| formula | symmetry | method | calculated Eg (direct) [eV] |
|---|---|---|---|
| GeSiO4 | P-421m | HSE06@PBE | 4.549 |
| Cs2Ca2Cl5Br | Cmmm | PBE0@PBE | 7.205 |